First-principles data

According to PET-OMAD-S (machine-learned potential), Cs2MgI3Cl (space group No. 71) has a bulk modulus of 15 GPa.